Computed values

At the r2SCAN meta-GGA level, a random alloy of In0.667Sc5.333WO12 in R-3 shows a V/N of 11.4 Å³/atom.